gas-phase dissociation InMe(OSiMe3) → InMe + OSiMe3
functional: B2GP-PLYP-D3(BJ)//ωB97X-D3(BJ)
remark: not checked against measurements
energy required to break the bond at T = 0 K: 2.75 eV

gas-phase dissociation GeMe3(CH2Ph)⁺ → GeMe2(CH2Ph) + CH3⁺
functional: ωB97M-V//ωB97X-D3(BJ)
remark: not checked against measurements
energy of dissociation at 0 K: 5.40 eV

solution-phase exchange [VO₂(OH)₂]⁻ + H₃PO₄ ⇄ [VO₂(H₂PO₄)(OH)]⁻ + H₂O (solvent: water), ligand, in any protonation state: phosphate
functional: ωB97M-V/SMD//B3LYP-D4 with 12 explicit outer waters
remark: not checked against measurements, and ωB97M-V/SMD's mean absolute error on binding constants is 1.8 log units
log K value for the reaction at 25 °C: 3.5
standard Gibbs free energy of reaction at 25 °C: -19.7 kJ mol⁻¹

W (110), bare, TaCl5 adsorbed, 1.13 nm² supercell
functional: r²SCAN+rVV10
energy change on adsorption of the intact molecule (negative if bound): -4.57 eV

clean (100) surface of TiN, reaction Hf(NMe2)4 → C8H23HfN4* + H* (by C-H scission, on the surface's metal atoms; Hf(NMe2)4 = tetrakis(dimethylamido)hafnium) at a full inhibitor layer of 3-hexyne (bound by hexyne → C6H9* + ½ H2; 2.8 per nm²), 1.78 nm² periodic slab, gas held at 10 Pa
functional: transition-state theory on r²SCAN+rVV10
remark: not checked against measurements; a product has no bond to the surface, and might desorb; assumes that the H is carried off; from a constrained structure, not a true saddle; its electronic state is in doubt; with estimated vibrations
log₁₀ of the net reaction rate per surface site (s⁻¹) at 150 °C, side reactions ignored: -18.9
log₁₀ of the net reaction rate per surface site (s⁻¹) at 250 °C, side reactions ignored: -16.8
log₁₀ of the net reaction rate per surface site (s⁻¹) at 350 °C, side reactions ignored: -15.3

α-alumina (R3̄c, rhombohedral), nitrogen-nitrogen pair (N_O–N_O), charge +2, spin 1, about C1 symmetry, nucleus: Al with 5 O at 1.79 to 1.98 Å and 1 N at 2.25 Å, 2.25 Å from the atom with the most spin
functional: r²SCAN on HSE06 geometries
remark: the isotropic part lacks core polarization
²⁷Al isotropic hyperfine coupling constant: 8.70 MHz
axial part b of the aluminum-27 hyperfine interaction (A∥ = A_iso + 2b): 2.53 MHz

gaseous SiH3(dmp), name: (3-dimethylaminopropyl)silane
functional: ωB97M-V without VV10//ωB97X-D3(BJ)
remark: not checked against measurements
α_iso (static, electronic): 15.1 Å^3

a-In-Ga-O (cation ratio In:Ga = 3:1), O atom (neighbours In at 2.10 Å (which has 6 O), In at 2.13 Å (5 O), In at 2.20 Å (6 O), In at 2.48 Å (6 O); 2.49 Å from the defect) at interstitial H (charge -1; as H on metal; nearest metals In at 1.8 Å, In at 2.0 Å, Ga at 2.8 Å, In at 3.0 Å and Ga at 3.7 Å)
functional: r²SCAN
remark: not checked against measurements; a learned potential made the glass; usually not the lowest form at this charge; without the cell's charged background, about 0.2 eV higher per unit of positive charge; with the core hole its sign may differ
initial-state O 1s core-level shift (CLS) from the mean O binding energy in the defect-free film: -0.56 eV
initial-state oxygen 1s core-electron binding energy minus that of the same atom without the defect: -0.75 eV

the gas-phase reaction P(nPr)3 → P(nPr)2 + nPr
functional: a collision-limit estimate on ωB97M(2)//PBE0-D3(BJ)
remark: not checked against measurements
log10(k∞,max/s⁻¹) at 200 °C: -12.9
log10(k∞,max/s⁻¹) at 300 °C: -7.0
log10(k∞,max/s⁻¹) at 400 °C: -2.9

gaseous Au(OH), name: hydroxogold
functional: CCSD(T)//ωB97X-D3(BJ)
remark: not checked against measurements
vertical ionization energy: 10.02 eV
adiabatic ionisation potential (AIP): 10.00 eV
vertical electron affinity: 1.56 eV
adiabatic electron affinity (AEA): 1.66 eV
VDE (anion): 1.86 eV

reaction of aqueous OH⁻ with Si(SiH₃)₃-F (a cluster model of Si after halogen etching) that breaks the Si-F bond, 3 extra explicit H2O, [etchant] = 1 M, associative pathway
functional: LC-ωPBE-D3(BJ)/SMD//B3LYP-D4
remark: this method missed its lab check; the change with temperature is unreliable; rough, as its top isn't a saddle
log10 of the reaction rate per bond in 1/s from the Eyring equation at 80 °C with 1 M etchant: 8.0

Pd (palladium) (Fm3̄m, cubic), under (111)[112̄] shear, all other stress components relaxed
functional: r²SCAN
remark: a lower, probably false magnetic state was set aside
τ_true at shear strain γ = 1.4%: 0.37 GPa
τ_true at shear strain γ = 3.5%: 0.78 GPa
τ_true at shear strain γ = 5.2%: 0.98 GPa
τ_true at shear strain γ = 7%: 1.07 GPa
τ_true at shear strain γ = 10.5%: 1.19 GPa
τ_true at shear strain γ = 14%: 1.47 GPa

a-InGaZnO₄ model prepared by cooling at 270 K/ps, O atom (bonded to 1 In, 1 Ga and 1 Zn; 3.27 Å from the defect) at an O vacancy (charge 0; the missing O was bonded to 2 In and 1 Ga; nearest metals Ga at 1.7 Å, In at 2.0 Å, In at 2.5 Å, Zn at 2.9 Å and In at 3.0 Å)
functional: r²SCAN
remark: such values missed their lab check; a learned potential made the glass
¹⁷O C_Q: 6.51 MHz
asymmetry parameter of the nuclear quadrupole interaction: 0.40

Si(110) with H termination away from the reaction site, reaction Ge2H5* → GeH* + GeH4(g) (elimination from an adsorbed fragment; the group's GeH3 leaves with one of its own H atoms) at two bonded surface atoms (Si-Ge2H5 and Si-H), 1.25 nm² surface cell
functional: ωB97M-V//r²SCAN+rVV10 with a CCSD(T) cluster correction
remark: not checked against measurements
energy of reaction to the separated products: 1.83 eV
E_rxn, adsorbed final state, no desorption: 1.45 eV
ΔE_des of the gaseous product: 0.39 eV

W in place of one Si atom in the top plane of the Si-terminated C54-TiSi2(111) surface, axes a < b < c
functional: BEEF-vdW on rescaled rev-vdW-DF2 geometries
remark: the same calculation in rev-vdW-DF2 missed its lab check on pure metals; the clean surface is partly reconstructed
W-for-Si substitution energy vs. solid tungsten and silicon: 2.56 eV
segregation energy relative to the equivalent site 4.4 Å below the surface (negative if this site is favored): 0.60 eV

fluorinated rutile SnO2(110), with 9.3 F per nm², reaction Sn(acac)* + F* + Hacac(g) → Sn(acac)2* + HF(g) at a top Sn atom (originally bonded to 5 O and 1 F), 1.29 nm² cell
functional: HSE06-D3(BJ)//r²SCAN+rVV10
remark: not checked against measurements; a state may be metastable; sensitive to the slab's thickness
reaction energy of the ligand's uptake: 0.99 eV